Computed values

Task: estimate the PBE0-D3(BJ)//ωB97X-D3(BJ) result for the gas-phase reaction MoH2Cp2 + SiF(OSiH3)3 → MoH2CpF + Si(OSiH3)3(cyclo[CHCHCHCHCH]) (second reactant: a molecular model of a fluoride; surface modeled: silica) (remark: not checked against measurements; the saddle lies below the separated products).
Answer: Δ‡H at 298 K (singlet PES, referenced to separated reactants) 190.8 kJ/mol

Q: What does ωB97M-V//ωB97X-D3(BJ) give for the gas-phase reaction MoH2Cp2 + SiF(OH)(OSiH3)2 → MoH(OSiF(OSiH3)2)Cp2 + H2 (second reactant: a molecular model of a silanol beside a fluoride; surface modeled: silica) (remark: not checked against measurements)?
A: The Δ‡H at 298 K (singlet PES, referenced to separated reactants) is 141.3 kJ/mol.

Task: estimate the PBE0-D3(BJ)//ωB97X-D3(BJ) result for the gas-phase oxidative addition Ir(hfac)(CO) + N2H4 → Ir(hfac)(NH2)2(CO) (hfac: hexafluoroacetylacetonate) (remark: the same calculation in ωB97M-V missed its lab check on activation energies; spin-contaminated).
Answer: Δ‡H at 298 K (singlet PES, referenced to separated reactants) -20.5 kJ/mol

Q: What does CCSD(T)//ωB97X-D3(BJ) (ωB97X-V for some structures) give for the homogeneous gas-phase silylation step NiCl2 + SiH2Cl2 → Ni(SiHCl2)Cl + HCl (remark: not checked against measurements; the saddle lies below the separated products; a large T1 diagnostic; its basis overbinds saddles with such heavy atoms, so the barrier is probably too low)?
A: The Δ‡H at 298 K (singlet PES, referenced to separated reactants) is 20.7 kJ/mol.

Task: estimate the r²SCAN-D4//ωB97X-D3(BJ) result for Rh(CH2CHCH2)(CO)2 + HBr → RhH(CH2CHCH2)Br(CO)2 (gas phase, oxidative addition) (remark: the same calculation in ωB97M-V missed its lab check on activation energies).
Answer: Δ‡H at 298 K (singlet PES, referenced to separated reactants) 29.5 kJ/mol

Q: What does CCSD(T)//PBE0-D3(BJ) give for the gas-phase reaction CH3CH2N(CH3)CH3 → HN(CH3)2 + C2H4 (remark: the same calculation in ωB97M-V missed its lab check on main-group barriers)?
A: The ΔH‡ at 298 K for one step is 268.4 kJ/mol.

Q: What does r²SCAN-D4//ωB97X-D3(BJ) give for the gas-phase addition W((CH3)3CN)2(N(CH3)2)2 + H2 → WH((CH3)3CNH)((CH3)3CN)(N(CH3)2)2 (remark: not checked against measurements)?
A: The Δ‡H at 298 K (singlet PES, referenced to separated reactants) is 132.9 kJ/mol.

Q: What does ωB97M-V//ωB97X-D3(BJ) give for the gas-phase oxidative addition Rh(EtCp)(CO) + H2O → RhH(EtCp)(OH)(CO) (remark: this method missed its lab check on activation energies)?
A: The Δ‡H at 298 K (singlet PES, referenced to separated reactants) is 17.8 kJ/mol.

Task: estimate the ωB97M-V//ωB97X-D3(BJ) result for the gas-phase oxygen transfer Rh(acac)(cod) + N2O → RhO(acac)(cod) + N2 (acac: acetylacetonate, cod: 1,5-cyclooctadiene) (remark: this method missed its lab check on activation energies; spin-contaminated; a far lower saddle may exist).
Answer: Δ‡H at 298 K (singlet PES, referenced to separated reactants) 160.3 kJ/mol

Task: estimate the PW6B95-D3(BJ)//ωB97X-D3(BJ) result for the protonolysis channel of the gas-phase ZrF4 + CH3CH(CH3)OH reaction leading to Zr(CH3CH(CH3)O)F3 + HF (remark: the same calculation in ωB97M-V missed its lab check on activation energies; the saddle lies below the separated products).
Answer: Δ‡H at 298 K (singlet PES, referenced to separated reactants) -7.3 kJ/mol

Task: estimate the PBE0-D3(BJ)//ωB97X-D3(BJ) result for the gas-phase protonolysis Sn(N(CH3)2)4 + N2H4 → Sn(N(CH3)2)3(NH2NH) + HN(CH3)2 (remark: the same calculation in ωB97M-V missed its lab check on activation energies).
Answer: Δ‡H at 298 K (singlet PES, referenced to separated reactants) 21.4 kJ/mol

Q: What does PW6B95-D3(BJ)//ωB97X-D3(BJ) give for the gas-phase abstraction Ti(CH3)Cl3 + CH3 → Ti(CH2)Cl3 + CH4 (remark: the same calculation in ωB97M-V missed its lab check on activation energies)?
A: The 298 K activation enthalpy for the doublet channel measured from the separated-reactant asymptote is 22.7 kJ/mol.